The Ga–Ga complex (Ga(Sn)–Ga(Sn)) in rutile tin(IV) oxide (charge -1, spin 1/2, about Cs symmetry, nucleus: Sn with 6 O at 2.04 to 2.18 Å, 2.18 Å from the atom with the most spin) was studied in HSE06 (remark: the isotropic part lacks core polarization), where its A(¹¹⁹Sn) principal value (smallest in magnitude) equals 138 MHz, its A(¹¹⁹Sn) principal value (middle in magnitude) equals 142 MHz and its A(¹¹⁹Sn) principal value (largest in magnitude) equals 163 MHz. Sn on Hf's site next to W on Hf's site in monoclinic HfO2 [P21/c] (charge +1, spin 1/2, about C1 symmetry, nucleus: Sn with 6 O at 2.02 to 2.17 Å, part of the defect, 3.65 Å from the atom with the most spin) was studied in HSE06 (remark: the isotropic part lacks core polarization), where its A(¹¹⁹Sn) principal value (smallest in magnitude) equals -78.5 MHz, its A(¹¹⁹Sn) principal value (middle in magnitude) equals -78.9 MHz and its A(¹¹⁹Sn) principal value (largest in magnitude) equals -85.8 MHz. Within HSE06, the vacancy–Sn complex (V(Si)–Sn(Ge)) in zinc blende Si0.5Ge0.5 (an ordered alloy, charge -1, spin 1/2, about Cs symmetry, nucleus: Sn with 3 Si at 2.73 Å and 3 Ge at 2.94 to 3.02 Å, part of the defect, 3.02 Å from the atom with the most spin) (remark: sensitive to the k-mesh; rough, as it's sensitive to the k-mesh; the isotropic part lacks core polarization) is found to have an A(¹¹⁹Sn) principal value (smallest in magnitude) of 264 MHz, an A(¹¹⁹Sn) principal value (middle in magnitude) of 328 MHz and an A(¹¹⁹Sn) principal value (largest in magnitude) of 339 MHz.